Simulation summary

formula & space group & method & result \\
\hline
CoIr₅Mo₂ & Amm2, no. 38 & r²SCAN+SOC & MCA constant 0.58 MJ/m³; MCA energy 0.41 meV per magnetic atom \\
SrLaAuZn & P4mm & r²SCAN & volume-normalized absorption cross section of a small nanosphere in water (400–700 nm) 35 μm²/μm³; volume-normalized absorption cross section of a small nanosphere in water (700–1350 nm) 5.9 μm²/μm³ \\
Br₄Cl₂K₂Zr & C2/m, no. 12 & r²SCAN+rVV10 & Zr–Cl nearest-neighbor distance 2.46 Å; Zr–Br nearest-neighbor distance 2.63 Å; K–Cl nearest-neighbor distance 3.14 Å \\
AsCoV & P2₁/m, no. 11 & r²SCAN & heat of formation -0.42 eV atom⁻¹ \\
1T-SSeTi & - & r²SCAN+rVV10 & K/G 1.46; vl 4.18 km/s; shear sound velocity 2.50 km/s; average elastic wave velocity vm 2.77 km/s; Debye temperature TD 300 K; minimum lattice thermal conductivity 0.68 W/(m K) \\
Co₄GaNb & F4̄3m, no. 216 & r²SCAN & calculated band gap 0.00 eV \\
C₃H₃O₃N₃ & C2/c, no. 15 & r²SCAN+rVV10 & me* (DOS) 6.8 m_e; NC (300 K) 4.5e+20 cm^-3; energy of the next conduction band above the lowest one 0.00 eV; hole effective mass 5.2 m_e; hole DOS effective mass 13 m_e; valence band effective density of states Nv at 300 K 1.2e+21 cm^-3 \\
S₅Sr₂Te₂ & P1̄, no. 2 & r²SCAN+rVV10 & EFG Vzz (Sr) -2.14 ×10²¹ V/m²; asymmetry parameter η of the Sr EFG tensor 0.74; magnitude of CQ(Sr) 15.8 MHz; highest NQR transition frequency for Sr 2.52 MHz; EFG Vzz (Te) -63.5 ×10²¹ V/m²; asymmetry parameter η of the Te EFG tensor 0.45 \\